First-principles data

With r2SCAN+rVV10, we obtain for tetragonal InRhBa₂N (P4/mmm) a volume dependence of the magnetic moment, ∂ln m/∂ln V of 5.53 and a bulk modulus −V(∂P/∂V) of 50.3 GPa.
Calculations on Gd2Mo2C3 (C2/m) with r²SCAN yield a volume dependence of the magnetic moment, ∂ln m/∂ln V of 0.02 and a bulk modulus −V(∂P/∂V) of 155 GPa.